formula  space group  system  theory  remark  result
gaseous SbHMe⁻  -  singlet, anion of: hydrido(methyl)antimony  ωB97X-D3(BJ)  -  Sb Hirshfeld charge -0.59 e; Hirshfeld charge on the terminal H atom bonded to the central Sb -0.13 e; Hirshfeld charge of the methyl ligand -0.28 e
rhombohedral-stacked WSe2 bilayer in the AbA BcB configuration  -  sites lettered from the bottom, anions in capitals  rev-vdW-DF2 with spin-orbit coupling  not checked against measurements  E_VBM(K) − E_vac (top side) -5.085 eV; layer-projected weight of the valence band maximum (VBM) on layer 1 from the bottom 1 %; layer-projected weight of the valence band maximum (VBM) on layer 2 from the bottom 99 %; energy of the conduction band bottom at 0.56 of the Γ-to-K line with the top-side vacuum level set to zero -4.014 eV; projected weight of the lowest-energy conduction band state on layer 1 from the bottom 60 %; projected weight of the lowest-energy conduction band state on layer 2 from the bottom 40 %
amorphous InGaZnO4  -  O atom (bonded to 2 Ga and 1 Zn; to 1 In, 2 Ga and 1 Zn without the defect; 3.92 Å from the defect) at interstitial H (charge +1; as a hydroxyl; nearest metals Ga at 2.4 Å, Ga at 2.5 Å, Zn at 2.7 Å, Ga at 3.0 Å and Ga at 3.1 Å)  r²SCAN  such values missed their lab check; a learned potential made the glass  C_Q(¹⁷O) 4.63 MHz; EFG tensor asymmetry 0.43
reaction AlH(Me-amd)* → Al(Me-amd)* + H* on Al/Ir-terminated IrAl(110)  -  Me-amd: N,N'-dimethylacetamidinate  rev-vdW-DF2  this method missed its lab check; a bond is so stretched that an adsorbate may be little more than its pieces  reaction barrier measured from the adsorbed reactant 0.19 eV
the gas-phase dissociation WF6(PMe3) → WF6 + PMe3  -  -  ωB97M-V//ωB97X-D3(BJ)  not checked against measurements  energy required to break the bond at T = 0 K 0.64 eV
the reaction SiBr3* → SiBr2* + Br* on Mo(110)  -  -  harmonic transition-state theory on rev-vdW-DF2  this method missed its lab check on barriers; the saddle is mainly another motion than the bond's breaking; further bonds break past the saddle  log10(k_f/s⁻¹) at 200 °C 12.0; log10(k_f/s⁻¹) at 300 °C 12.1; log10(k_f/s⁻¹) at 400 °C 12.1; log10 of the reverse reaction rate per site in s⁻¹ at unit coverages and 300 °C -4.4
Ru(dmbd)(CO)3 adsorbed on Ru(0001) precovered with 1.3 dmbd per nm²  -  1.59 nm² cell, dmbd: 2,3-dimethylbutadiene  rev-vdW-DF2  a ligand is bound by another atom than usual  minimum Ru(ads)-Ru(surf) bond distance 2.63 Å; shortest adsorbate-to-substrate C–Ru bond distance 2.03 Å; shortest adsorbate-to-substrate O–Ru bond distance 2.27 Å; longest Ru-C bond length in the adsorbate 2.29 Å; maximum C-C bond length within the adsorbate 1.51 Å; Ru–O bond length in the adsorbate 2.33 Å
aqueous [MoF5(OH)]²⁻ ion  -  octahedral, triplet  ωB97M-V/SMD//B3LYP-D4 with no outer waters  -  q_IAO(Mo) 1.86 e; average IAO charge per F ligand -0.67 e; hydroxide ligand IAO charge -0.48 e; highest IAO charge on any H atom 0.387 e; integrated spin density on Mo 1.80
CH3NCH2(ad) → CH2NCH2(ad) + H(ad) on β-Mo2N(001) (Mo/N-terminated)  -  -  RPBE//rev-vdW-DF2  not checked against measurements; the program warned about an electronic state  reaction energy at infinite separation of the adsorbed species 0.06 eV
the Ru adatom on Si-terminated CsCl-type RuSi(111)  -  ideal cut, lowest-energy termination  r²SCAN  this method missed its lab check on pure metals' adatoms; this ideal face wouldn't be stable in equilibrium  activation energy for migration 2.01 eV; sum of formation and migration energies for diffusion, stoichiometric composition at 300 °C 3.31 eV
O_i in a-In-Zn-O (In:Zn = 1:5)  -  at a site where it rests at charge 0 as a peroxide ion, with O bonded to In at 2.16 Å, In at 2.21 Å, and O bonded to Zn at 1.97 Å, Zn at 2.00 Å  HSE06 (relaxed in HSE06)  a learned potential made the glass; not checked against measurements, and a related check on crystals missed; one site in one model  (0/-2) thermodynamic transition level above the valence band edge 1.22 eV
the aqueous cleavage of the Si-H bond of SiH(GeH3)F-H (a cluster model of SiGe) by F⁻  -  3 further explicit waters, etchant at 1 mol/L, associative path  r2SCAN-D4/SMD//B3LYP-D4  this method missed its lab check; the change with temperature is unreliable  log10 of the Eyring rate constant per bond (s⁻¹) at 80 °C and 1 M etchant 0.1
individual iron atom adsorbed on Si(111) whose outermost atoms are each terminated by one hydrogen atom  -  -  PBEsol  the same calculation in r2SCAN+rVV10 missed its lab check on barriers; the adatom is metastable, as it's lower once it enters or rearranges the surface; it lies within the top layers, so is no ordinary adatom  adatom migration barrier for hopping in the most favorable direction 0.951 eV
a-InGaZnO (In:Ga:Zn = 5:1:6)  -  O atom (bonded to 3 Zn at 1.87 to 1.93 Å), defect-free, quenched sample 3  r²SCAN  such values missed their lab check; a learned potential made the glass  C_Q(¹⁷O) -2.54 MHz; EFG tensor asymmetry 0.80
SiMe3(NMe2) adsorbed on fluorinated α-Al2O3(0001), with 15.3 bridging F per nm²  -  coverage 0.73 per nm², intact  r2SCAN+rVV10  -  adsorbate net charge from Bader analysis 0.04 e; adsorption-induced change in vacuum level, ΔE_vac -0.11 eV
Pt2Si  I4/mmm, #139  complex of one Pt atom on an Si site and one Si vacancy  r²SCAN  not checked against measurements  association energy (Si vacancy and Pt on Si's site, positive means attraction) -0.15 eV